According to HSEsol, MgScNi (001) (Cmcm) (7.5 Å film) has an average DOS within approximately ±0.2 eV of the Fermi level of 0.688 states/eV per atom.
According to r²SCAN, RuTlOCl4 (C2/m) has an average DOS within approximately ±0.2 eV of the Fermi level of 0.353 states/eV per atom.
According to HSE06, MgNi₆Ge₆ (101̄1) (P6/mmm) (3.8 Å film) has an average DOS within approximately ±0.2 eV of the Fermi level of 0.385 states/eV per atom.
According to r²SCAN, the (100) surface of YIrPtSi2 (P4/nmm) (10.2 Å film) has an average DOS within approximately ±0.2 eV of the Fermi level of 0.425 states/eV per atom.
At the HSE06 level, PtSbTe (001) (P2₁3) (13.1 Å film) shows an average DOS within approximately ±0.2 eV of the Fermi level of 0.216 states/eV per atom.
At the r²SCAN level, ZrTa2SiC4 (P3m1) shows an average DOS within approximately ±0.2 eV of the Fermi level of 0.567 states/eV per atom.
At the rVV10 level, a sheet of ZrTiSe2Te2 (P2/m) (3 layers) shows an average DOS within approximately ±0.2 eV of the Fermi level of 0.304 states/eV per atom.
According to HSE06, MnRhNiGa (F-43m) has an average DOS within approximately ±0.2 eV of the Fermi level of 0.188 states/eV per atom, a spin polarization near the Fermi level of 56.34 % and a maximum local spin moment of 4.084 μB.